Computed values

Within HSE06-D3(BJ)//r2SCAN+rVV10, the reaction Mo(cht)(CO)2* + H2 → Mo(cht)(CO)(H2)* + CO on amorphous MoO3 with 4.1 OH per nm² (a model of molybdenum's native oxide), carrying the product of Mo(cht)(CO)3 → Mo(cht)(CO)2* + CO (surface cell area 1.46 nm²) (remark: not checked against measurements; one patch of a glass that a learned potential made; the precursor's own reaction is doubtful) is found to have a reaction energy (from the separated reactants to the separated products) of 0.84 eV.
The reaction Ru(EtCp)(NC4H4) → C11H12NRu* + H* (by C-H scission, with the H going to the surface's N; Ru(EtCp)(NC4H4) = (ethylcyclopentadienyl)(pyrrolyl)ruthenium) on pristine (100) surface of TiN (1.16 nm² supercell, gas pressure 10 Pa) was studied in transition-state theory on r2SCAN+rVV10 (remark: this method missed its lab check on sticking probabilities; a lower, reacted state exists; crowded by its periodic images; with estimated vibrations), where its log10 of the prefactor of the reaction from the adsorbed state in s⁻¹ (250 °C) equals 13.4 and its log10 of the rate constant of the reaction from the adsorbed state in s⁻¹ (250 °C) equals 5.2.
The reaction C6H17N2Si* → CH2* + C5H15N2Si* at a full inhibitor layer of bis(dimethylamino)dimethylsilane (bound by SiMe2(NMe2)2 → SiC6H17N2* + ½ H2; 1.9 per nm²) on bare Ru(0001) (1.57 nm² cell) was studied in RPBE//r2SCAN+rVV10 (remark: r2SCAN+rVV10 missed its lab check on layers' densities and losses), where its activation barrier equals 0.33 eV.
Within transition-state theory on rev-vdW-DF2//r2SCAN+rVV10, the reaction O-H* + Hf(NMe2)4 → O-Hf(NMe2)3* + HNMe2 (Hf(NMe2)4 = tetrakis(dimethylamido)hafnium) at a full inhibitor layer of imidazole (bound by imidazole + OH* → C3H3N2* + H2O; 3.3 per nm²) on amorphous HfO₂ surface with an OH density of 6.7 nm⁻² (1.19 nm² supercell, gas pressure 10 Pa) (remark: not checked against measurements; one patch of a glass that a learned potential made; with estimated vibrations) is found to have a log10 of the reaction probability per collision (250 °C) of -0.1.
The reaction [C8H18O3P]* + Ru(tmm)(CO)3 → [C8H18O3P]Ru(tmm)(CO)2* + CO (Ru(tmm)(CO)3 = tricarbonyl(trimethylenemethane)ruthenium) at a full inhibitor layer of octylphosphonic acid (bound by OctPO3H2 + OH* → PC8H18O3* + H2O; 4.1 per nm²) on amorphous SiO2 with 4.1 OH per nm² (1.45 nm² cell, gas at 10 Pa) was studied in transition-state theory on HSE06-D3(BJ)//r2SCAN+rVV10 (remark: not checked against measurements; from a constrained structure, not a true saddle; one patch of a glass that a learned potential made; the slab has a lower form; with estimated vibrations), where its Arrhenius activation energy of the reaction from the adsorbed state (250 °C) equals 4.63 eV, its log10 of the rate constant of the reaction from the adsorbed state in s⁻¹ (250 °C) equals -32.6 and its log10 of the reaction probability per collision (250 °C) equals -46.0.
The reaction C4H9S* → C4H8 + SH* at a full inhibitor layer of butanethiol (bound by BuSH → C4H9S* + H*; 5.1 per nm²) on clean TiSi₂(001) with the C54 structure (surface cell area 1.57 nm²) was studied in optB88-vdW//r2SCAN+rVV10 (remark: r2SCAN+rVV10 missed its lab check on layers' densities and losses; the slab has a lower form), where its activation barrier equals 1.63 eV, its reaction energy (to the adsorbed products) equals 0.98 eV, its reaction energy (to the separated products) equals 1.64 eV and its desorption energy of the gaseous product equals 0.66 eV.
(1,3-cyclohexadiene)(methylcyclopentadienyl)iridium adsorbed on a full inhibitor layer of aniline (bound by aniline → C6H6N* + ½ H2; 5.4 per nm²) on clean (111) facet of Cu (surface cell area 1.48 nm²) was studied in optB88-vdW//r2SCAN+rVV10 (remark: not checked against measurements), where its molecular adsorption energy (negative if bound) equals -0.65 eV.
Si(NCO)4 adsorbed on a full inhibitor layer of butanethiol (bound by BuSH → C4H9S* + ½ H2; 5.9 per nm²), less one molecule per cell, on clean (110) facet of Mo (1.54 nm² supercell, gas pressure 10 Pa) was studied in transition-state theory on optB88-vdW//r2SCAN+rVV10 (remark: not checked against measurements; with estimated vibrations), where its log10 of the equilibrium fractional coverage by the intact molecule, ignoring reactions (250 °C) equals -7.7.
The reaction Ru(tmm)(CO)3 → Ru(tmm)(CO)2* + CO (Ru(tmm)(CO)3 = tricarbonyl(trimethylenemethane)ruthenium) on Si(100)-(2×1), with one Cl on each dimer atom (1.18 nm² cell) was studied in HSE06-D3(BJ)//r2SCAN+rVV10 with a ωB97M-V cluster correction (remark: not checked against measurements), where its reaction energy (from the separated reactants to the adsorbed products) equals 0.88 eV, its reaction energy (from the separated reactants to the separated products) equals 1.02 eV and its desorption energy of the gaseous product equals 0.15 eV.
The reaction O-H* + Ru(chd)(CO)3 → O-Ru(CO)3(chd·H)* (Ru(chd)(CO)3 = tricarbonyl(1,3-cyclohexadiene)ruthenium) on disordered RuO₂/Ru(0001) with 3.8 OH nm⁻², a stand-in for ruthenium's native oxide (surface cell area 1.57 nm²) was studied in RPBE//r2SCAN+rVV10 (remark: r2SCAN+rVV10 missed its lab check on barriers; a lower, reacted state exists; its electronic state is in doubt; one patch of a glass that a learned potential made; other bonds change too), where its activation barrier (from the adsorbed state) equals 1.66 eV.
The reaction Ru(tmm)(CO)3 → RuC7H6O3* (in which the surface's O-H bond parts; Ru(tmm)(CO)3 = tricarbonyl(trimethylenemethane)ruthenium) at a full inhibitor layer of aniline (bound by aniline + OH* → C6H6N* + H2O; 3.3 per nm²) on hydroxylated hexagonal La2O3(0001), with 10.0 OH per nm² (1.20 nm² cell, gas at 10 Pa) was studied in transition-state theory on ωB97M-V//r2SCAN+rVV10 (remark: not checked against measurements; includes a rearrangement of the surface; other bonds change too; the inhibitors move aside, over an unknown barrier; the slab has a lower form; the surface has many forms, and lower ones may exist; with estimated vibrations), where its log10 of the net rate per site in s⁻¹, ignoring competing reactions (150 °C) equals -16.3, its log10 of the net rate per site in s⁻¹, ignoring competing reactions (250 °C) equals -13.4 and its log10 of the net rate per site in s⁻¹, ignoring competing reactions (350 °C) equals -11.7.
H2 adsorbed on a-TiO₂ at 4.1 OH nm⁻² with surface-bound O-MoO₂(acac)* from the MoO₂(acac)2 + O-H* ligand-exchange step with Hacac elimination (1.46 nm² supercell, gas pressure 10 Pa) was studied in transition-state theory on r2SCAN+rVV10 (remark: not checked against measurements; one patch of a glass that a learned potential made; the precursor's own reaction is doubtful), where its log10 of the equilibrium fractional coverage by the intact molecule, ignoring reactions (250 °C) equals -8.1.